Crystal & Symmetry & Case & Functional & Result \\
\hline
Hg2BeF6 & C2/c & (20-1) surface & HSE06, with the vacuum from r2SCAN+rVV10 & ionisation energy by HSE06 9.71 eV; electron affinity by HSE06 at the most stable face 6.07 eV \\
Cu₃K₃As₂ & R3̄m, No. 166 & (0001)-oriented surface & HSE06, with the vacuum from r2SCAN+rVV10 & ionisation energy by HSE06 2.76 eV; electron affinity by HSE06 0.70 eV \\